Calculated properties

Crystal & Symmetry & Theory & Magnetic moment [μB per atom] \\
\hline
AuBiNa & F$\bar{4}$3m, #216 & r²SCAN+rVV10 & 0.00 \\